compound  space group  theory  ⟨ε<sub>2</sub>^inter⟩ (800–2500 nm)
La<sub>3</sub>Al<sub>3</sub>Si<sub>2</sub>  Cmcm, No. 63  DFT (r2SCAN)  28
Zr2NiAs  Amm2  DFT (r2SCAN)  29
PdTi6S12  C2/m  DFT (r2SCAN)  14
Zr4Rh3Ge  Pm  DFT (r2SCAN)  44
ZrAu  P4/nmm, No. 129  DFT (r2SCAN)  21
Ti<sub>6</sub>Fe<sub>5</sub>  Immm, No. 71  DFT (r2SCAN)  18
Ag<sub>4</sub>SiTe<sub>5</sub>  I4, No. 79  r2SCAN+rVV10  33
Sr<sub>2</sub>ScRh<sub>4</sub>Sn<sub>3</sub>  P-4m2, No. 115  DFT (r2SCAN)  32
Ti8C4N3  C2/m  DFT (r2SCAN)  30
MgAu<sub>8</sub>  I4/mmm, No. 139  DFT (r2SCAN)  21
Pt4AlSi3  Pm  DFT (r2SCAN)  8.9
Hf4AlC2Bi  P-6m2  DFT (r2SCAN)  35
Ni<sub>3</sub>GaTe<sub>2</sub>  P6<sub>3</sub>/mmc, No. 194  r2SCAN+rVV10  28
La<sub>3</sub>Pd<sub>2</sub>Zn<sub>2</sub>Si<sub>4</sub>  Immm, No. 71  DFT (r2SCAN)  28
Ti<sub>4</sub>Rh<sub>3</sub>Ir  P4/mmm, No. 123  DFT (r2SCAN)  24
Hf<sub>4</sub>InSnB<sub>2</sub>  P-6m2, No. 187  DFT (r2SCAN)  29
IrAuZn  P4/nmm, No. 129  DFT (r2SCAN)  36
ScAsS  P4/nmm, No. 129  DFT (r2SCAN)  4.1
ordered Ba<sub>0.5</sub>Sr<sub>0.5</sub>Al<sub>2</sub>  Imm2, No. 44  DFT (r2SCAN)  24
Ba<sub>2</sub>YAg<sub>3</sub>Bi<sub>4</sub>  P-4m2, No. 115  r2SCAN+rVV10  10
Mg<sub>2</sub>Ag<sub>3</sub>Au<sub>3</sub>  Immm, No. 71  DFT (r2SCAN)  44
Sr3Ir2Ge4  C2/m  DFT (r2SCAN)  22
Ho3Cu4Si4  Immm  DFT (r2SCAN)  19
ZrTi<sub>5</sub>Fe<sub>6</sub>  Cmmm, No. 65  DFT (r2SCAN)  21